Computed values

At the rev-vdW-DF2 level, HfVS4 in P-3m1, trigonal ((0001)-plane biaxial strain: -2.4%) shows a volume of 18.8 Å³ per atom.